- Nb₂CAs MAX phase, at the r2SCAN equilibrium geometry: LAK + Boltzmann transport with a constant mean free path (remark: not checked against measurements) orbital MR (B ⊥ I, Bλ = 100 T nm, three-axis average) 0.78 %, orbital MR (B ⊥ I, Bλ = 1000 T nm, three-axis average) 26 %, orbital contribution to the longitudinal magnetoresistance at Bλ = 100 T nm, averaged over x, y and z 0.49 %, orbital contribution to the longitudinal magnetoresistance at Bλ = 1000 T nm, averaged over x, y and z 14 %
- Ta₂O₅ with an amorphous structure, reaction Ta-O + H2 → Ta-H + H-O of one molecule with one Ta-O bond, single typical site: bond length 2.05 Å, Ta under attack with 6 O neighbors, departing O with 3 Ta neighbors and angles to the bond of 108° and 124°: r²SCAN on r²SCAN+rVV10 geometries (remark: the same calculation in r2SCAN+rVV10 missed its lab check on reaction energies; a learned potential made the glass; the search is unsure in glasses with a metal; reducing the cations instead may be far more favourable; the attacked bond doesn't fully break) E(product) − E(empty glass) − E(free molecule) 1.47 eV
- freestanding Al₂O₃ thin film with (001) surfaces and 6 cation layers derived from the bulk θ structure (C2/m), 2×1 slab with NH₃ adsorbed on both sides, 1 per 34 Å² on each, indexed to a 11.8 × 2.9 × 5.6 Å cell: r²SCAN+rVV10 (remark: not checked against measurements) surface energy σ (mean of both faces, relative to the crystal and free NH3 at 0 K) 1.35 J m-2, ΔE vs. bulk α phase (R3̄c) + free NH₃ at 0 K 316.7 meV per cation, energy of the crystal that it was cut from relative to the bulk α (corundum, R-3c) phase 76.9 meV per cation, energy of adsorption on the initially bare film, per NH₃ (negative when energetically favoured) -2.940 eV
- single Ir adatom on TiN(111), with a full layer of O in the places of the next N, and H on one O in three, not reacted with the substrate: RPBE (remark: the same calculation in r2SCAN+rVV10 missed its lab check; rests on an intact structure that is metastable against reacting with the surface; an idealized termination) Eb = E_slab + E_atom − E_slab+atom 0.76 eV
- wurtzite-structure AlN containing 4.17 at.% strontium and 4.17 at.% tin relative to total cations, relaxed lattice parameters and positions (zero stress), one Al₄₄Sr₂Sn₂N₄₈ SQS, no configurational averaging: DFT-PBEsol longitudinal wave velocity along the c axis at constant electric displacement 9.81 km s⁻¹
- O_i defect in a TaN(001)/a-Al₂O₃/TaN(001) capacitor stack with an added O areal density of 4.8 nm⁻², 2.0 angstrom from the electrode's outer atomic plane at interface no. 2, 8.0×10¹³ per square centimetre: LAK (remark: one site in one model; the defect moves or rebonds away from this site) change in the electrode's Bader electron count caused by the defect -0.81, charge state of the O atom by Bader charge partitioning -1.22 e
- isolated Ir adatom on 2 ML of pseudomorphic Ir on Rh(111): DFT-PBEsol (remark: functionals disagree on its spin; the added element's arrangement is assumed) distance to the closest Ir atom at the energetically most favorable site 2.45 Å, perpendicular height over the clean surface's highest atom, in the most favorable site 1.90 Å, QTAIM (Bader) charge at the minimum-energy site -0.05 e, magnitude of the Hirshfeld atomic spin population N↑ − N↓ of the adatom at the minimum-energy site 0.00 μ_B, hcp−fcc hollow-site energy difference -0.024 eV
- glassy InGaZnO₄, Ga atom (bonded to 3 O and 2 H; to 4 O without the defect; 1.69 Å from the defect) at an O vacancy holding two H (charge 0; as two H on metals; the missing O was bonded to 2 Ga and 1 Zn; nearest metals Ga at 1.7 Å, Ga at 1.9 Å, Zn at 2.0 Å, Zn at 3.8 Å and In at 3.9 Å): HSE06 on r²SCAN geometries (remark: such values missed their lab check; a learned potential made the glass) gallium-71 quadrupolar coupling C_Q 21.2 MHz
- the reaction H2* → 2 H* on Ir(111) precovered with 16.5 Si per nm², 1.03 nm² cell: harmonic transition-state theory on optB88-vdW//rev-vdW-DF2 (remark: the same calculation in rev-vdW-DF2 missed its lab check on clean surfaces' barriers; the layer has a lower arrangement that the search missed; the layer is metastable) log10 of the reverse rate constant in s⁻¹ at 300 °C, per site at unit coverages -2.3, log10 of the reactive sticking probability at 300 °C -6.8
- Hf₀.₅Zr₀.₅O₂ + 12.5 at.% Lu + 12.5 at.% Ta (cation basis), orthorhombic Pbca, antipolar, relaxed lattice parameters and positions (zero stress), one Hf₁₂Zr₁₂Lu₄Ta₄O₆₄ SQS, no configurational averaging: r²SCAN+rVV10 CN_eff(Ta) 6.7, mean bond length around Ta 2.048 Å, CN_eff(O) 3.4, mean bond length around O 2.131 Å
- Se-site N2 substitutional in a freestanding trigonal-prismatic (2H) WSe2 monolayer: r²SCAN+rVV10 (remark: the same atoms are lower as another defect; such values missed their lab check) (0/+1) defect level above the top of the valence band 0.06 eV, donor ionization energy (0/+1) 1.64 eV, vacuum-aligned ε(+1/0) -5.29 eV, acceptor ionization energy (-1/0) 1.84 eV, (-1/0) defect level below the bottom of the conduction band -0.14 eV, vacuum-aligned ε(0/-1) -3.50 eV
- α-cristobalite SiO₂(101) surface with 4.9 single silanol groups per nm², O atom (in Cl3HHfInO2; bonded to H and In; accepting an H bond from O) of the adsorbed product of the step In-O-H* + HfCl4 → In-O-HfCl3* + HCl (earlier: InMe3 binds at O-H and loses Me as CH4, then H2O replaces the grafted group's Me with OH, releasing CH4 (twice)), θ = 0.61 nm⁻²: PBEsol ΔSCF on r²SCAN+rVV10 geometries (remark: its lab check passed, but had no case like this; the product may have lower forms) binding energy Eb of the oxygen 1s level with respect to the vacuum level of the surface without adsorbates (calibrated to one measured line) 537.79 eV, O 1s chemical shift referenced to the substrate's own O 1s line -0.15 eV
- amorphous phase of In-Ga-Zn-O with 2:1:2 cation stoichiometry, In atom (bonded to 6 O; to 5 O without the defect; 3.87 Å from the defect) at interstitial H (charge -1; as H on metal; nearest metals In at 1.9 Å, In at 2.0 Å, Zn at 3.1 Å, Zn at 3.2 Å and In at 3.3 Å): HSE06 on r²SCAN geometries (remark: such values missed their lab check, which had only other elements; a learned potential made the glass; the structure isn't a minimum in HSE06; usually not the lowest form at this charge) C_Q (e²qQ/h) of ¹¹⁵In -216 MHz
- gaseous Si2H5, name: disilanyl radical: ωB97M-V without VV10//ωB97X-D3(BJ) (remark: not checked against measurements) average static electronic dipole polarizability 9.74 Å³
- polar orthorhombic zirconium dioxide, silver at an interstitial site: DFT (r2SCAN) (remark: this charge state isn't settled) nearest-neighbour Ag–O distance, charge state -3 2.22 Å
- wurtzite-structure AlN containing 4.17 at.% strontium and 4.17 at.% hafnium relative to total cations, relaxed lattice parameters and positions (zero stress), one Al₄₄Sr₂Hf₂N₄₈ SQS, no configurational averaging: DFT (r2SCAN) (remark: the same calculation in r2SCAN+rVV10 missed its lab check) kt² 7.9 %
- tetragonal PTO, magnesium at the titanium position: r²SCAN with HSE06 band edges + a polaron self-interaction correction (remark: such peaks were too low in GaN) emission peak energy for radiative electron capture in charge state -1 1.95 eV
- gaseous Nb(NH2)4, name: tetraamidoniobium: PBE0-D3(BJ)//ωB97X-D3(BJ) (remark: not checked against measurements; a ground state's spin is unsure; the ion is at best metastable) adiabatic electron affinity -0.43 eV, VDE of the anion 0.69 eV
- OH⁻ formation from gaseous SiCl₂(OH)₂ by electron-induced ion-pair dissociation, leaving SiCl₂(OH)⁺: CCSD(T)//ωB97X-D3(BJ) (remark: not checked against measurements) thermochemical reaction threshold ΔE(0 K) 11.41 eV
- isolated system of one neutral gold atom and one neutral bismuth atom, lowest unrestricted SCF solution located: scalar-relativistic Hartree-Fock (remark: unlike r2SCAN's) N↑ − N↓ at 0.6 Å separation 4
- gaseous In(NH3), name: ammineindium: ωB97M-V without VV10//ωB97X-D3(BJ) permanent dipole moment 3.93 D
- bare Ru(0001) slab, reaction hexyne → C6H9* + H* (by C-H scission; hexyne = 3-hexyne), lateral cell area 1.01 nm², under 10 Pa of gas: transition-state theory on r²SCAN+rVV10 (remark: this method missed its lab check on sticking probabilities) Arrhenius activation energy of the reaction from the adsorbed state at 250 °C 0.25 eV, log10 of the forward prefactor in s⁻¹ at 250 °C, with the adsorbed state as the initial state 13.2, log10 of the first-order rate constant for reaction of the adsorbed species, in s⁻¹, at 250 °C 10.7, log10(k_rev/s⁻¹) at 250 °C 6.9, log10 of the probability of reaction per gas-surface collision at 250 °C 0.0
- reaction Co(iPr-amd)2* → Co(iPr-amd)* + iPr-amd* on Si-terminated CoSi2(111), iPr-amd: N,N'-diisopropylacetamidinate: r²SCAN+rVV10//rev-vdW-DF2 (remark: the same calculation in rev-vdW-DF2 missed its lab check; may be bound too weakly, as this method favours another spin; the barrier may be far too high, as the path may not begin at the reactant's lowest pose; DFT didn't follow the whole path) barrier height from the adsorbed reactant to the transition state 1.47 eV, ETS relative to the gas-phase reactant -1.26 eV
- combined attack of HF and H₃O⁺ on a Sn(OH)₂F-OSn(OH)₃ cluster representing SnO₂ with Sn–O bond rupture in aqueous medium, 3 extra explicit H2O, [preassociated etchant] = 1 M, via initial coordination of the entering group to the metal: ωB97M-V/SMD//B3LYP-D4 (remark: this method missed its lab check; includes the metal's uptake of water; the metal may hold too few waters; forms with a further bridge, which can be much lower, were left out) free energy of the pre-reaction complex with respect to the isolated reactants at 25 °C -105.0 kJ mol⁻¹, ΔG(INT1) at 25 °C relative to separated reactants (scissile bond intact, incoming non-water ligand coordinated to the metal) -164.9 kJ mol⁻¹, Gibbs free energy of the second intermediate (bond intact, new non-water ligand on the metal) relative to the separated reactants at 25 °C -103.6 kJ mol⁻¹, ΔG‡ for Sn-O bond cleavage via TS3 measured from the separated reactants at 25 °C -99.2 kJ mol⁻¹, Gibbs free energy change from the separated reactants to the product complex at 25 °C -145.0 kJ mol⁻¹